{"formula": "Os + Pb system (two neutral atoms in free space)", "case": "zero of energy at infinitely separated atoms, lowest electronic state obtained", "xc": "scalar-relativistic ωB97M-V", "remark": "not checked against measurements; lacks spin-orbit coupling, which matters here", "interaction energy (2 Å apart) [eV]": 2.139, "interaction energy (2.2 Å apart) [eV]": -1.158, "interaction energy (2.4 Å apart) [eV]": -2.142}
{"formula": "tetragonal P4mm PbTiO3(001) ferroelectric capacitor with Pt(001) electrodes under short-circuit boundary conditions", "case": "16 cation planes thick, ending in TiO2 below and PbO above, fcc Pt strained to fit the film, abrupt single-domain model, polarized away from the top interface", "xc": "LDA on r2SCAN+rVV10 geometries", "remark": "not checked against measurements; a band edge is near the Fermi level in r2SCAN+rVV10, so carriers may spill into the film", "out-of-plane electric field in the film (negative if it opposes the polarization) [MV/cm]": -3.4}
{"formula": "cubic Y2O3", "case": "missing yttrium atom, charge 0, spin 1/2, on the Y site with 6 O at a mean 2.28 Å, about C2 symmetry, nucleus: O with 4 Y at 2.29 to 2.31 Å, 2.87 Å from the atom with the most spin, mean of 2 alike", "xc": "HSE06", "principal ¹⁷O hyperfine value (smallest in size) [MHz]": -0.15, "principal ¹⁷O hyperfine value (middle in size) [MHz]": -0.19, "principal ¹⁷O hyperfine value (largest in size) [MHz]": -9.49, "core-polarization part of the isotropic ¹⁷O hyperfine coupling [MHz]": 2.45}
{"formula": "NH2/NH-terminated β-Si3N4(0001) (6.0 NH2 nm⁻², 6.0 NH nm⁻²)", "case": "band of the rock of CH3 bonded to N (the 3rd highest in wavenumber of 3 such; 4 modes per cell) at the reacting site after the step N-H* + SiMe2(NMe2)2 → N-SiMe(NMe2)2* + CH4, slab model with a cell area of 1.5 nm²", "xc": "r2SCAN+rVV10", "remark": "not checked against measurements; the product may have lower forms", "infrared intensity (per cell, field normal to the surface) [km/mol]": 7.5}
{"formula": "isolated Mo adatom on a pseudomorphic Au monolayer on Ru(0001)", "xc": "transition-state theory on r2SCAN+rVV10", "remark": "not checked against measurements; the added element's arrangement is assumed; only a scale, as the barrier is under 3 kT", "rate per path of hopping in the easiest direction (25 °C) [s⁻¹]": 3.3e+11, "rate per path of hopping in the easiest direction (100 °C) [s⁻¹]": 4.3e+11, "rate per path of hopping in the easiest direction (250 °C) [s⁻¹]": 5.9e+11, "rate per path of hopping in the easiest direction (400 °C) [s⁻¹]": 6.9e+11}
{"formula": "amorphous InGaZnO4 with a low mass density of 5.53 g cm⁻³", "case": "O atom (bonded to 2 In and 2 Ga at 1.87 to 2.34 Å), quenched, defect-free, sample ID 2", "xc": "r2SCAN", "remark": "such values missed their lab check; a learned potential made the glass", "quadrupole coupling C_Q of ¹⁷O [MHz]": 2.91, "field-gradient asymmetry η": 0.55}
{"formula": "Ga2O3 with an amorphous structure", "case": "Ga atom (bonded to 5 O at 1.85 to 2.03 Å), quenched, defect-free, sample ID 3", "xc": "r2SCAN", "remark": "such values missed their lab check; a learned potential made the glass", "quadrupole coupling C_Q of ⁷¹Ga [MHz]": -19.8, "field-gradient asymmetry η": 0.78}
{"formula": "the gas-phase reaction SiI(CH3)3 → SiI(CH3)2 + CH3", "xc": "a collision-limit estimate on PBE0-D3(BJ) with Lindemann falloff", "remark": "not checked against measurements", "log10 of an upper bound on the rate constant in s⁻¹ (300 °C, in 100 Pa of N2)": -14.3}
{"formula": "bare Si(100) p(2×2) surface with tilted dimers", "case": "Si atom (bonded to 2 H, and to 2 Si of the surface) of intact adsorbed SiH2, adsorbed at an areal density of 0.85/nm²", "xc": "r2SCAN+rVV10", "bond length Si-H [Å]": 1.48, "bond length Si-Si (to the surface) [Å]": 2.32, "height above the adsorbate-free surface's top heavy atom [Å]": 1.6}
{"formula": "rutile GeO2", "case": "missing oxygen atom adjacent to silicon substituting for germanium, net charge +2 e", "xc": "r2SCAN", "Bader charge of O (mean over 2 atoms 4.6 Å from the defect's centre) [e]": -1.29}
{"formula": "clean Cu(111) surface", "case": "reaction HfCpCl3 → Hf(C5H5)Cl2* + Cl* (HfCpCl3 = trichloro(cyclopentadienyl)hafnium) at a full inhibitor layer of acetylacetone (enol) (bound by Hacac → C5H7O2* + ½ H2; 2.7 per nm²), less one molecule per cell,, 1.48 nm² periodic slab model", "xc": "r2SCAN+rVV10", "remark": "the inhibitors move aside, over an unknown barrier", "reacting Hf-Cl distance at the transition state [Å]": 3.02, "reacting Hf-Cu distance at the transition state [Å]": 2.75, "reacting Cl-Cu distance at the transition state [Å]": 2.42}
{"formula": "gaseous W(iPr)Cl5", "case": "name: pentachloro(isopropyl)tungsten", "xc": "binary-encounter-Bethe (BEB) theory on Hartree-Fock orbitals with an ωB97M-V threshold", "remark": "not checked against measurements; Hartree-Fock's electronic state may differ from DFT's", "peak total electron-impact ionization cross section [Å²]": 26.6, "electron energy at the peak of the ionization cross section [eV]": 74}
{"formula": "Ni(111) with adsorbed CH3C(CH2)(CH3)NH2", "xc": "RPBE//rev-vdW-DF2", "remark": "the same calculation in rev-vdW-DF2 missed its lab check", "formation energy (against CH4(g), NH3(g) and H2(g)) [eV]": 4.08}
{"formula": "the gas-phase reaction In(OMe)3 + H2O → In(OH)(OMe)2 + MeOH", "xc": "transition-state theory on PBE0-D3(BJ)", "remark": "not checked against measurements; the saddle lies below the separated products; the reactants first form a complex; the barrier from the reactants' complex may be much higher", "log10 of the rate per molecule in s⁻¹ under 100 Pa of the co-reactant (400 °C)": 6.8}
{"formula": "gaseous SnBrI3", "case": "name: bromotriiodotin", "xc": "B2GP-PLYP-D3(BJ)//ωB97X-D3(BJ)", "remark": "not checked against measurements; probably a little low, as the bonds to iodine come out too short", "vertical electron affinity [eV]": 1.77, "anion vertical detachment energy [eV]": 3.09}
{"formula": "Al(Me-AMD)I2 adsorbed on Al/Co-terminated CoAl(110)", "case": "Me-amd: N,N'-dimethylacetamidinate", "xc": "rev-vdW-DF2", "remark": "this method missed its lab check; an adsorbate has partly split", "adsorption energy (negative if bound) [eV]": -3.51, "formation energy (against Al(s), CH4(g), NH3(g), HI(g) and H2(g)) [eV]": -2.32}
{"formula": "α-quartz SiO2", "sg": "P3221", "case": "niobium substituting for silicon, charge -1, spin 1, about C2 symmetry, nucleus: O with 2 Si at 1.60 to 1.63 Å, 3.52 Å from the atom with the most spin, mean of 2 alike", "xc": "r2SCAN on HSE06 geometries", "remark": "in a test radical the isotropic part was over 25% off the all-electron value", "isotropic ¹⁷O hyperfine coupling a [MHz]": -4.46, "axial ¹⁷O hyperfine coupling b (A∥ = a + 2b) [MHz]": -0.37}
{"formula": "PF3 adsorbed on Rh(211)", "case": "periodic surface cell of 1.07 square nanometres", "xc": "rev-vdW-DF2", "work function (3.7 per nm²) [eV]": 5.72, "mean Bader charge per adsorbate (3.7 per nm²) [e]": 0.07, "work function (4.7 per nm²) [eV]": 5.78, "mean Bader charge per adsorbate (4.7 per nm²) [e]": 0.07, "work function (5.6 per nm²) [eV]": 5.78, "mean Bader charge per adsorbate (5.6 per nm²) [e]": 0.06}
{"formula": "gaseous YH(vinyl)2", "case": "name: hydridodivinylyttrium", "xc": "ωB97X-D3(BJ)", "zero-point energy [eV]": 2.341}
{"formula": "amorphous In-Ga-Zn oxide (In:Ga:Zn = 4:1:1)", "case": "In atom (bonded to 6 O; 2.44 Å from the defect) at interstitial H (charge +1; as a hydroxyl; nearest metals In at 2.4 Å, In at 2.8 Å, In at 2.8 Å, In at 2.9 Å and Ga at 3.0 Å)", "xc": "HSE06 on r2SCAN geometries", "remark": "such values missed their lab check, which had only other elements; a learned potential made the glass", "quadrupole coupling C_Q of ¹¹⁵In [MHz]": -230}
{"formula": "α-Al2O3", "sg": "R-3c", "case": "chromium substituting for aluminum, net magnetization 4 μB (q = -1), 5 μB (q = -2)", "xc": "HISS", "mass-weighted displacement ΔQ between the charge states (-1/-2) [amu^½ Å]": 3.38, "largest displacement of an atom between the charge states (-1/-2) [Å]": 0.41}
{"formula": "tetragonal (P42/nmc) ZrO2 with uncompensated O vacancies on 1.56% of the O sites", "case": "sharing the in-plane lattice of the polar phase's (111) film at 0% biaxial strain, in the orientation where its own energy is lowest, Zr32O63 computational cell", "xc": "r2SCAN+rVV10", "mean Born effective charge of Zr [e]": 5.40, "mean Born effective charge of O [e]": -2.74}
{"formula": "Li2BaMg2Si2", "sg": "R-3m", "case": "at the r2SCAN equilibrium geometry", "xc": "PBEsol", "remark": "it has a gap, or nearly one, in some functional, so may be no metal", "mean Fermi velocity [×10⁵ m/s]": 3.87}
{"formula": "formation of neutral [FeF(OH)(H2O)4] and H⁺ from the [FeF(H2O)5]⁺ cation in water", "xc": "r2SCAN-D4/SMD//B3LYP-D4 with 12 explicit outer waters", "remark": "the same calculation in ωB97M-V/SMD missed its lab check; the method's mean absolute error on like measurements is 2.6 log units", "pKa at 25 °C": 7.5}
{"formula": "Sc vacancy on Al-terminated L12 Al3Sc(110)", "case": "ideal surface with the energetically preferred termination", "xc": "r2SCAN", "remark": "not checked against measurements; a lower path may exist", "Vineyard attempt frequency (along [001]) [THz]": 490, "magnitude of the saddle's imaginary frequency (along [001]) [THz]": 1.7}
{"formula": "a 4-atom Ta cluster on W(110)", "case": "lowest form found, unreacted with the surface", "xc": "RPBE", "remark": "the same calculation in r2SCAN+rVV10 missed its lab check", "binding energy per atom against isolated adatoms (positive if bound) [eV]": 0.46, "energy to detach one atom as an isolated adatom [eV]": 0.78, "energy per atom relative to the bulk metal [eV]": 0.32, "binding energy per atom against free atoms (positive if bound) [eV]": 7.15, "energy to split into adsorbed clusters of 2 and 2 atoms [eV]": 1.12}
{"formula": "reaction Ir(MeCp)(cod)* → Ir(cyclo[C(CH2)CHCHCHCH])(cod)* + H* on Ir(111) precovered with 1.2 (MeCp) per nm²", "case": "1.61 nm² cell, cod: 1,5-cyclooctadiene", "xc": "r2SCAN+rVV10//rev-vdW-DF2", "remark": "the same calculation in rev-vdW-DF2 missed its lab check on clean surfaces' barriers; any barrier to entering the layer is left out", "energy of the transition state relative to the gas-phase reactant [eV]": -0.64}
{"formula": "fluorinated (001)-oriented m-HfO2 slab with 7.6 bridge-bonded F atoms per nm²", "xc": "r2SCAN ΔSCF on r2SCAN+rVV10 geometries", "remark": "its lab check passed, but had no case like this; one of several forms of this termination; the surface is metastable, as it has a lower form", "core-level O 1s binding energy (interior line, about 5 Å deep, from the vacuum level, calibrated to one measured line) [eV]": 536.44}
{"formula": "one Au atom on a defect-free, freestanding hexagonal SiO2 bilayer", "xc": "r2SCAN+rVV10", "remark": "not checked against measurements; a trap on the path costs more to leave", "barrier to pass through the sheet from where it lands [eV]": 0.48}
{"formula": "Si(001)–Si4O5N2 interface", "case": "O atom (bonded to 2 Si at 1.63 to 1.64 Å with an angle of 139°; 2.6 Å from the defect's centre; 1.4 Å into the amorphous Si4O5N2 from the interface) at an O vacancy (charge 0; 1.3 Å into the amorphous Si4O5N2 from the interface) in a stack", "xc": "HSE06 ΔSCF", "remark": "atoms' shifts narrowly missed their lab check; one small model of the interface", "core-level O 1s binding-energy shift (relative to the mean line inside the amorphous Si4O5N2 without the defect) [eV]": -1.03}
{"formula": "aqueous ligand exchange [Ca(H2O)8]²⁺ + F⁻ → [CaF(H2O)7]⁺ + H2O", "xc": "PBE0-D3(BJ)/SMD//B3LYP-D4 with 12 explicit outer waters", "remark": "the same calculation in ωB97M-V/SMD missed its lab check; the method's mean absolute error on like measurements is 2.2 log units", "log10 of the binding constant at 25 °C": 3.2}
{"formula": "bare Co(0001)", "case": "surface Co atom (bonded to H and 9 Co, and to Ge of the adsorbate; 0.1 Å above the adsorbate-free surface's top heavy atom; one of 3 alike) beside reacted GeH4 (split into GeH (on Co) and 3 × H (on Co)), coverage 1.19 per nm²", "xc": "r2SCAN+rVV10", "remark": "other products may be lower", "bond length Co-H [Å]": 1.69, "shortest bond length Co-Co [Å]": 2.45, "longest bond length Co-Co [Å]": 2.53, "bond length Co-Ge (to the adsorbate) [Å]": 2.30}